First-principles data

PBEsol+SOC run on TaIr3 (space group No. 59) finished: mean density of states in a window of roughly ±0.4 eV centred on E_F = 0.614 states/eV per atom
LDA run on ZrSnSe2Te2 (space group No. 164) finished: mean density of states in a window of roughly ±0.2 eV centred on E_F = 0.317 states/eV per atom